DFT results

HSE06 run on an As vacancy near the interface of Al2O3 on In0.5Ga0.5As(110), 3.1 Å into the In0.5Ga0.5As from interface 1, the upper (110) face of In0.5Ga0.5As against Al2O3, at a site bonded to 2 Ga + 2 In (remark: one site in one model; this method missed its lab check) finished: isotropic hyperfine coupling constant A_iso of the 115In nucleus with the most spin density, charge state 0 = 3521.5 MHz
HSE06 run on P vacancy near the Al₂O₃/InP(001) (In-terminated) interface, d = 2.0 Å from interface 1 on the InP side, upper InP (001) face with cation termination contacting Al₂O₃, 4×In coordination (remark: one site in one model; this method missed its lab check) finished: isotropic hyperfine coupling constant A_iso of the 115In nucleus with the most spin density, charge state +2 = 2892.1 MHz
HSE06 run on near-interface arsenic vacancy in the Al₂O₃/In-terminated InAs(001) stack, 8.2 Å into the InAs from interface 2, the lower cation-terminated (001) face of InAs against Al2O3, at a site bonded to 4 In (remark: one site in one model; this method missed its lab check) finished: isotropic hyperfine coupling constant A_iso of the 115In nucleus with the most spin density, charge state 0 = 2884.3 MHz
HSE06 run on near-interface arsenic vacancy in the HfO₂/In-terminated InAs(001) stack, d = 5.0 Å from interface 1 on the InAs side, upper InAs (001) face with cation termination contacting HfO₂, 4×In coordination (remark: one site in one model; this method missed its lab check) finished: isotropic hyperfine coupling constant A_iso of the 115In nucleus with the most spin density, charge state -2 = 2774.6 MHz